1. CuCo(11-20) surface (R-3m), 6.1 Å film: DFT (PBE) work function φ 3.88 eV
2. ordered InSe0.5S0.5 (R3m), 2D sheet, 2 layers: r2SCAN+D4 computed band gap E_g 1.63 eV
3. FeB-type titanium monosilicide(010) surface, 7.2 Å film: LDA (VWN) computed band gap E_g 0.00 eV; vs experiment: bulk TiSi (Pnma): band gap = 0 eV (metallic, no gap)
4. CuPt-ordered InGaSb2 (R3m), (11-20) surface, 11.2 Å film: DFT (LDA) electron affinity χ 4.19 eV